{"compound": "In3Pt/amorphous Al2O3 interface", "method": "r2SCAN with HSE06 band edges", "remark": "a learned potential made the glass; doubtful", "hole barrier [eV]": 4.41}